Formula	Space group	System	Method	Remark	Empty surface states below conduction bottom [eV]	Tensile surface stress averaged over directions [N/m]
orthorhombic EuDyCuS3(001)	Pnma	outermost layer a half layer of Eu, subsurface S	r2SCAN	4f levels left out	0.11	-0.7
tetragonal In2AlP3(100)	I-4m2	outermost layer In2AlP3, subsurface In2AlP3	r2SCAN	-	0.34	0.5
chalcopyrite CuAlTe2(102)	-	outermost layer CuAlTe2, subsurface CuAlTe2	r²SCAN+rVV10	-	0.81	0.5
orthorhombic Ca3InP3(001)	Pnma	outermost layer Ca, subsurface Ca and P	r2SCAN	-	0.14	-0.8
BiCuPdS3	P212121	(010) surface, ending in BiCuPdS3 over BiCuPdS3, pattern: 2 of 2 that end so	r2SCAN	-	0.23	0.9
orthorhombic Ag2FeSnSe4(110)	Pmn2_1	outermost layer Sn, subsurface Se	r²SCAN+rVV10	-	0.12	0.6
monoclinic Ba3Fe2Ge4O14(100)	C2	outermost layer a half layer of BaFe2, subsurface 2 O	r²SCAN+U	-	1.37	-0.8
wurtzite-derived Zn2PN3(100)	-	outermost layer Zn, subsurface N	r2SCAN	-	0.15	0.7
monoclinic C10H8CoN2S2(110)	C2/c	outermost layer H, subsurface H, C, C, H, CoN, N, CH, C, S and C2S	r²SCAN+rVV10	-	0.81	-0.1